Simulation summary

| Formula | Symmetry | Method | Calculated maximum gap around the Fermi energy [eV] | Calculated energy separation between the highest filled and lowest empty states [eV] | Maximum atom-resolved spin moment [μ_B] |
|---|---|---|---|---|---|
| CsGdS$_2$ | R$\bar{3}$m, #166 | LC-ωPBE | 7.500 | 7.500 | 6.988 |